{"compound": "AgPbI3", "space_group": "Cmc21", "system": "sheet, 1 layer", "method": "LDA", "theoretical smallest direct gap [eV]": 2.323}
{"compound": "orthorhombic lanthanum gallate", "system": "mercury-on-gallium substitution (HgGa), 1 of 8 replaced", "method": "r2SCAN", "net spin moment of the cell [μB]": 1, "largest spin moment on one atom [μB]": 0.234}
{"compound": "BaCaHgBi₂(0 1 0) surface", "space_group": "Cmc2₁", "system": "t_film = 9.3 Å", "method": "PBEsol", "ionization energy [eV]": 2.25}
{"compound": "Pb₃S₂Se", "space_group": "C2/c", "method": "HSE06", "theoretical widest gap near the Fermi level [eV]": 0.839, "theoretical gap between filled and empty levels [eV]": 0.839}
{"compound": "K2ThAu2Te4", "space_group": "C2/m", "method": "MS-B86bl", "remark": "doubtful", "hole mass (harmonic mean over directions) [m_e]": 0.335}
{"compound": "PtPdNi₂", "space_group": "P4/mmm", "system": "neutral missing palladium atom (VPd), 32-site supercell", "method": "PBEsol", "density of states within about 0.4 eV of the Fermi level [states/eV per atom]": 1.533, "spin polarisation near the Fermi level [%]": -44.46, "largest spin moment on one atom [μB]": 0.789}
{"compound": "lead(II,IV) oxide", "space_group": "Pbam", "system": "hafnium-on-lead substitution (HfPb) (site 1 of 2), 1 of 12 replaced", "method": "MACE-MPA-0 (machine-learned potential)", "substitution energy [eV]": -7.42}
{"compound": "CaPd₁₂", "space_group": "P6/mmm", "method": "GFN1-xTB (tight binding)", "bulk modulus [GPa]": 127}
{"compound": "AgSn(1 0 0) surface", "space_group": "I4/m", "system": "t_film = 5.3 Å", "method": "HSE06", "remark": "doubtful", "density of states within about 0.2 eV of the Fermi level [states/eV per atom]": 0.360}
{"compound": "ZrSe", "space_group": "P4/nmm", "method": "MACE-MPA-0 (machine-learned potential)", "volume [Å³ per atom]": 21.6}
{"compound": "Mg₃ScPt₁₂", "space_group": "P4/mmm", "system": "neutral missing platinum atom (VPt) (site 3 of 5), 32-site supercell", "method": "r2SCAN", "density of states within about 0.4 eV of the Fermi level [states/eV per atom]": 0.725}
{"compound": "Si₂Sb₂Te₃S₃", "space_group": "P1", "method": "HSEsol", "remark": "doubtful: it includes the strain energy of another functional's geometry", "energy of mixing from SiSbTe3 and SiSbS3 in the R-3 structure [meV/atom]": 15.59}
{"compound": "Sc₄C₃", "space_group": "I4̄3d", "system": "arsenic-on-carbon substitution (AsC), 1 of 12 replaced", "method": "HSE06", "remark": "doubtful: it includes the strain energy of another functional's geometry", "substitution energy [eV]": 0.16}
{"compound": "Ti₅Ni₃(1 1 0) surface", "space_group": "P4/mmm", "system": "t_film = 4.2 Å", "method": "r2SCAN+rVV10", "surface energy [J/m²]": 2.15}
{"compound": "MnPdS2", "space_group": "R-3m", "system": "(11-20) surface, 6.2 Å film", "method": "vdW-DF2", "magnetic moment [μB per atom]": 0.78}
{"compound": "cobalt(II) selenide", "space_group": "R3m", "method": "r2SCAN+SOC", "density of states within about 0.4 eV of the Fermi level [states/eV per atom]": 0.675}